Calculated properties

In3Ga5Se4S4 (Pm), sheet, 1 layer by DFT (r2SCAN) (remark: doubtful) => ionization potential 6.13 eV
Ti4Nb3N7 (C2/m), neutral Nb vacancy (site 2 of 2), 42-atom cell, from the pure elements by SevenNet-l3i5 (machine-learned potential) => defect formation energy 1.26 eV